{"formula": "OH-terminated α-cristobalite SiO2(101) with 4.9 single Si-OH groups per nm²", "case": "band of the twist of CH2 bonded to C and N (mixed with the rock of CH3 bonded to C; one mode per cell) at the reacting site after the step O-SiMe3* + SiH2(NEt2)2 → O-SiH2(NEt2)* + SiMe3(NEt2) (earlier: SiMe3(NMe2) binds at O-H and loses NMe2 as HNMe2), 1.6 nm² supercell", "xc": "DFT-PBEsol", "remark": "not checked against measurements; the product may have lower forms", "out-of-plane IR intensity per cell [km/mol]": 3.6}